{"formula": "A15 Nb3Sn", "sg": "Pm-3n", "xc": "DFT-r2SCAN", "remark": "the magnetic order is undecided", "maximum local magnetic moment [μB]": 0.10, "net magnetization [T]": 0.08, "magnitude of the spin polarization at the Fermi level [%]": 19, "energy gain of the FM state over the most stable alternative spin configuration [meV per magnetic atom]": 2}
{"formula": "MgXe7I8F56", "sg": "C2/m", "case": "(010)-oriented surface", "xc": "r2SCAN+rVV10", "γ_surf [J/m²]": 0.21}